Calculated properties

r²SCAN run on Y3ZnSi2 (Pnma, no. 62) finished: maximum local magnetic moment = 0.12 Bohr magnetons, saturation magnetization = 0.00 T, magnitude of the spin polarisation of the Fermi-level density of states = 0.00 %, E(lowest non-FM order) − E(FM) = -4 meV per magnetic atom
r2SCAN+U run on Ca2TaMoO6 (P2_1/m, no. 11) finished: maximum local magnetic moment = 1.62 Bohr magnetons, saturation magnetization = 0.00 T, E(lowest non-FM order) − E(FM) = -53 meV per magnetic atom
r²SCAN run on V6RuGa (P4/mmm, no. 123) (remark: the magnetic order is undecided) finished: maximum local magnetic moment = 0.33 Bohr magnetons, saturation magnetization = 0.03 T, magnitude of the spin polarisation of the Fermi-level density of states = 33 %, E(lowest non-FM order) − E(FM) = 3 meV per magnetic atom
r²SCAN run on YMn15Ni16 (Fm-3m, no. 225) finished: maximum local magnetic moment = 3.82 Bohr magnetons, saturation magnetization = 2.05 T, magnitude of the spin polarisation of the Fermi-level density of states = 42 %, E(lowest non-FM order) − E(FM) = 21 meV per magnetic atom